the gas-phase dissociative ionization e⁻ + Hf(MeCp)2Me → Hf(MeCp)Me + MeCp⁺ + 2 e⁻
functional: ωB97M-V//ωB97X-D3(BJ)
remark: not checked against measurements; spin-contaminated; a ground state's spin is unsure
Eth (thermochemical, 0 K): 12.69 eV